Simulation summary

* HfZr2Sb3 (Cmcm): r2SCAN (remark: the magnetic order is undecided) largest atomic moment 0.04 μB, magnetisation 0.02 T, size of the spin polarisation at Fermi level 16 %, lead of parallel spins over the best other order 0.0 meV per magnetic atom